Compound	Space group	Case	Functional	Result
VWGeSi3	Amm2	neutral germanium vacancy, 36-atom cell	vdW-DF2	N(E) within ~0.4 eV of E_F 0.446 states/eV per atom
Cs7RbAs2I2	Pm	-	r²SCAN	Cs4AsI–Rb4AsI mixing energy (R-3m endmembers as reference) -0.903 meV atom⁻¹
Y3PS2	P-3m1	(11-20) slab, 3.9 Å film	r²SCAN	mean nearest-neighbour distance 2.614 Å; vertical distance between the film's topmost and bottommost nuclei 2.232 Å; minimum nearest-neighbour distance 2.594 Å
Ru2NiB2	P4/mbm	neutral boron vacancy, 40-atom cell	r²SCAN	maximum host-atom displacement 0.145 Å
VRhSb	F-43m	(110) slab, 4.2 Å film	GGA-PBEsol	largest atomic spin magnetic moment 1.075 μB
AgAl3	Pmmn	(010) surface, 6.0 Å film	r2SCAN+rVV10	WF 4.47 eV
CoCuInBi	Pmn21	-	PET-OMat-S (machine-learned potential)	K_0 80 GPa
Co2PtNi8	C2/m	(100) surface, 18.4 Å film	GGA-PBEsol	WF 4.60 eV
WCoPt	Imm2	(110) surface, 10.9 Å film	HSE06	WF 5.24 eV
Pd2NiAu	R-3m	(10-10) slab, 6.4 Å film	GGA-PBEsol	WF 5.14 eV
Au3GeSb	P-1	(010) slab, 12.4 Å film	GGA-PBEsol	E_surf 0.46 J/m²
In3Ga3S8	Imm2	-	r²SCAN	lattice parameter a 7.356 Å; length of lattice vector b 7.736 Å; unit-cell parameter c 10.56 Å